First-principles data

We ran PET-OMat-S (machine-learned potential) on orthorhombic magnesium silicon nitride (biaxially strained by +1% in the (010) plane) and found that its strain energy is 1.945 meV per atom and its ⟨σ_∥⟩ (tension positive) is 2.883 GPa.